Task: estimate the r2SCAN meta-GGA result for Cu2IrGa (F-43m).
Answer: mean Bader basin volume (Cu) 10.8 Å³, mean Bader basin volume (Ir) 18.8 Å³ and mean Bader basin volume (Ga) 11.0 Å³

Q: What does r2SCAN meta-GGA give for orthorhombic RhRb$_{3}$O$_{3}$ (No. 63)?
A: The distance to the next valence band is 0.00 eV.

Q: What does r2SCAN meta-GGA give for tetragonal Au$_{5}$AgPd$_{2}$Ca$_{2}$ (No. 127)?
A: The interband ε2 (3 eV) is 9.8 and the interband ε2 (5 eV) is 4.4.

Task: estimate the r2SCAN+rVV10 result for rhombohedral TiPu$_{3}$K$_{4}$Se$_{8}$ (No. 166).
Answer: volume 29 Å³ per atom

Q: What does r2SCAN meta-GGA give for orthorhombic Ti$_{5}$Ba$_{6}$OS$_{15}$ (No. 20)?
A: The shear modulus is 26.9 GPa, the Young's modulus is 68.6 GPa, the Poisson ratio is 0.28, the density is 4.08 g/cm³, the hydrostatic bulk modulus is 50.9 GPa and the universal anisotropy index is 0.28.

Q: What does r2SCAN meta-GGA give for hexagonal V$_{2}$SiC (No. 194)?
A: The reflectance (450 nm) is 44 %, the reflectance (550 nm) is 49 %, the reflectance (633 nm) is 52 % and the reflectance (650 nm) is 54 %.

Task: estimate the r2SCAN meta-GGA result for tetragonal In$_{8}$AgMg$_{2}$ (No. 123).
Answer: field gradient Vzz (Mg) 0.27 ×10²¹ V/m², field gradient's asymmetry (Mg) 0.00, quadrupole coupling size (Mg) 1.29 MHz and highest NQR line (Mg) 0.388 MHz

Q: What does r2SCAN+rVV10 give for monoclinic BiAgTlCl$_{6}$ (No. 5)?
A: The distance to the next valence band of its spin is 0.13 eV.